Calculated properties

β-Ga2O3 (C2/m), Ca on Ga's site next to Hf on Ga's site, charge +1, spin 1/2, on the Ga site with 6 O at a mean 2.00 Å and the Ga site with 6 O at a mean 2.00 Å, about C1 symmetry; PBEsol on HSE06 geometries; total calcium spin population 0.00 electrons; total gallium spin population -0.01 electrons; total hafnium spin population 0.00 electrons; total oxygen spin population 1.02 electrons
monoclinic hafnium dioxide (P2<sub>1</sub>/c, no. 14), N–Ca defect pair (N<sub>O</sub>–Ca<sub>Hf</sub>), S = 1/2 center of charge 0 and roughly C1 symmetry, on the O site coordinated by 3 Hf at 2.08 Å on average; DD-PBE0 on HSE06 geometries; total calcium spin population 0.03 electrons; total hafnium spin population 0.00 electrons; total nitrogen spin population 0.71 electrons; total oxygen spin population 0.26 electrons